Calculated properties

Within PBEsol, the (11-20) surface of RhPt (R-3m) (8.2 Å film) is found to have an average distance from each atom to its closest neighbor of 2.619 angstrom, a slab thickness between the outermost nuclei of 6.676 angstrom and a shortest interatomic distance d_min of 2.570 angstrom.